crystal  case  method  remark  result
0.5 ML O(3-fold hollow)/W(110)-(2×1)  O atom (in CO; bonded to C) of reacted Mo(CO)6 (split into C5MoO5 (on O) and CO (on W)), surface coverage 0.88 nm⁻²  RPBE ΔSCF on r2SCAN+rVV10 geometries  its lab check passed, but had no case like this; other products may be lower  core-level O 1s binding energy (from the Fermi level, calibrated to one measured line) 531.13 eV
(001) surface of aminated monoclinic HfO2 with bridge-bonded NH2 (3.8 nm⁻²) and bridge-bonded OH (3.8 nm⁻²)  recoil ejection of Hf(NH2) from the surface, whole-group outward normal kick of Hf(NH2) (shared ligands counted), surface bonds 5 Hf-O + 1 N-Hf, Hf depth 2.15 Å below the highest atom, 1.06 nm² cell at 0 K  r2SCAN+rVV10 on r2SCAN geometries  not checked against measurements  frozen-atom removal energy (to take neutral Hf(NH2) far away with every atom frozen) 20.84 eV
GaN(0001) with 0.75 ML OH and 0.25 ML H2O together capping every top Ga atom  C atom (in C2H5Zn; bonded to 2 H, C and Zn) of the adsorbed product of the step O-H* + ZnEt2 → O-ZnEt* + C2H6, surface coverage 0.95 nm⁻²  PBEsol ΔSCF on r2SCAN+rVV10 geometries  its lab check passed, but had no case like this; the slab has an unscreened polarization field; the surface is metastable, as it has a lower form; the slab's own field lowers the top's lines by roughly 0.2 eV against the substrate's; the product may have lower forms  core-level C 1s binding energy (from the vacuum level of the adsorbate-free surface, calibrated to one measured line) 288.14 eV
OH-terminated α-cristobalite SiO2(101) with 4.9 single Si-OH groups per nm²  band of the Si-O stretch of OH bonded to Si (mixed with the bend of OH bonded to Si; motion of the slab's own bonds; 8 modes per cell) at the reacting site before the step O-H* + MoCl5 → O-MoCl4* + HCl, lateral cell size 1.6 nm²  rev-vdW-DF2  not checked against measurements  infrared intensity (per cell, field normal to the surface) 530 km/mol
an adatom of Ag on free-standing monolayer 1T-HfS2  -  r2SCAN+rVV10  depends on the cell's size; not checked against measurements  binding energy of the free neutral atom to the sheet (positive if bound) 1.48 eV
CHOH adsorbed on Mo(321) precovered with 1.2 C6H6 per nm²  1.67 nm² cell  rev-vdW-DF2  -  shortest bond from adsorbate C to surface Mo 2.10 Å; shortest bond from adsorbate O to surface Mo 2.30 Å; C-H bond length within the adsorbate 1.10 Å; C-O bond length within the adsorbate 1.45 Å; O-H bond length within the adsorbate 0.99 Å
a-In–Ga–Zn–O with cation ratio In:Ga:Zn = 3:2:1  Zn atom (bonded to 5 O; 2.41 Å from the defect) at an O vacancy (charge +2; the missing O was bonded to 1 In, 2 Ga and 1 Zn; nearest metals Zn at 2.4 Å, Ga at 2.5 Å, In at 2.8 Å, Ga at 2.9 Å and Ga at 3.5 Å)  HSE06 on r2SCAN geometries  such values missed their lab check; a learned potential made the glass  quadrupole coupling C_Q of ⁶⁷Zn 24.6 MHz
uncovered (0001) face of cobalt  surface Co atom (bonded to 9 Co, and to 3 C of the adsorbate; level with the adsorbate-free surface's top heavy atom) beside intact adsorbed Mo(C6H6)2, surface coverage 1.19 nm⁻²  RPBE ΔSCF on r2SCAN+rVV10 geometries  its lab check passed, but had no case like this; partly dissociated, with a bond stretched by over 18%; about the mean of a spin-split line  core-level Co 2p3/2 binding-energy shift (relative to the substrate's own line) -0.01 eV
a 3-atom Nb cluster on Si(111), with one CH3 on each top Si atom  lowest form found, unreacted with the surface  rev-vdW-DF2  the same calculation in r2SCAN+rVV10 missed its lab check; an atom lies within the surface; includes the cost of raising sunken adatoms to the surface; rests on an intact structure that is metastable against reacting with the surface  binding energy per atom against isolated adatoms (positive if bound) 0.24 eV; energy to detach one atom as an isolated adatom 1.70 eV
β-Si3N4(0001) with 6.0 × 10¹⁴ NH2/cm² and 6.0 × 10¹⁴ NH/cm²  etch step (*N)2(*NH)SiCl + H2O(g) → (*N)2(*NH)Si(OH) + HCl(g) (H2O replacing Cl), periodic slab with a lateral area of 1.50 nm²  transition-state theory on HSE06-D3(BJ)//r2SCAN+rVV10 with a CCSD(T) cluster correction  r2SCAN+rVV10 missed its lab check on barriers; the saddle may be that of another motion  log10 of the rate of crossing the barrier in s⁻¹ (from the gas at 1 Torr, per free site, 25 °C) -23.3; log10 of the rate of crossing the barrier in s⁻¹ (from the gas at 1 Torr, per free site, 250 °C) -11.8; log10 of the rate of crossing the barrier in s⁻¹ (from the gas at 1 Torr, per free site, 600 °C) -5.5; log10 of the rate constant of crossing the barrier in s⁻¹ (from the adsorbed state, 25 °C) -19.1; log10 of the rate constant of crossing the barrier in s⁻¹ (from the adsorbed state, 250 °C) -5.3; log10 of the rate constant of crossing the barrier in s⁻¹ (from the adsorbed state, 600 °C) 2.1
amorphous Al2O3 with 7.2 OH per nm²  Mo atom (bonded to 4 N) of intact adsorbed Mo(NtBu)2(NMe2)2, coverage 0.45 per nm²  HSE06 ΔSCF on r2SCAN+rVV10 geometries  its lab check passed, but had no case like this; one small patch, and a learned potential made the glass; the surface is metastable, as it has a lower form; its calibration, in a metal, may not carry over; at best metastable, as a reacted form is lower; a bond of the surface opens; less sure for a transition metal in a compound  core-level Mo 3d5/2 binding energy (from the vacuum level of the adsorbate-free surface, calibrated to one measured line) 236.45 eV
C-type O3Y2  complex formed by substitutional Al on the Y site and substitutional Al on the Y site (Al_{Y}–Al_{Y}), charge +1, spin 1/2, on the Y site with 6 O at a mean 2.28 Å and the Y site with 6 O at a mean 2.28 Å, about C1 symmetry, nucleus: O with 1 Al at 1.85 Å and 3 Y at 2.34 to 2.38 Å, 2.48 Å from the atom with the most spin  HSE  a lower, rearranged state exists  principal ¹⁷O hyperfine value (smallest in size) -8.01 MHz; principal ¹⁷O hyperfine value (middle in size) -8.16 MHz; principal ¹⁷O hyperfine value (largest in size) -58.5 MHz; core-polarization part of the isotropic ¹⁷O hyperfine coupling 14.0 MHz